Simulation summary

Task: estimate the DFT-HSE06 result for AlGaSb2O8 (space group P2) (remark: doubtful: it includes the strain energy of another functional's geometry).
Answer: mixing energy relative to AlSbO4 and GaSbO4 in the P2/c structure 3.764 meV per atom